At the r2SCAN+rVV10 level, Ir5/MoS2 monolayer, freestanding, with 1 in 16 top S atoms vacant (without surface reaction) (remark: this method missed its lab check; rests on an intact structure that is metastable against reacting with the surface) shows an energy of the heaped or upright form less the flat-lying form of -1.87 eV. At the DFT (PBEsol) level, a 2-atom Pt cluster on bare MgO(100) (unreacted with the surface) (remark: the same calculation in r2SCAN+rVV10 missed its lab check) shows an energy of the heaped or upright form less the flat-lying form of -0.10 eV. At the HSE06+D3(BJ)//r2SCAN+rVV10 level, the Pt_n cluster (n = 4) on a clean wurtzite ZnO(10-10) slab (without surface reaction) (remark: the same calculation in r2SCAN+rVV10 missed its lab check; rests on an intact structure that is metastable against reacting with the surface; the flat form isn't level) shows an energy of the heaped or upright form less the flat-lying form of -0.21 eV. At the HSE06+D3(BJ)//r2SCAN+rVV10 level, Ta_2 on α-cristobalite SiO2(101) with 4.9 F/nm² (without surface reaction) (remark: the same calculation in r2SCAN+rVV10 missed its lab check; an atom lies within the surface; rests on an intact structure that is metastable against reacting with the surface) shows an energy of the heaped or upright form less the flat-lying form of 1.29 eV.